First-principles data

- monoclinic HfO2 (space group P21/c, No. 14), Si substituting for Hf adjacent to Mg substituting for Hf: HSE06 (remark: some electrons of Mg_Hf–Si_Hf(-3) may be the host's own) binding energy (positive if they attract) (Mg_Hf(-2) + Si_Hf(-1) → Mg_Hf–Si_Hf(-3)) 0.28 eV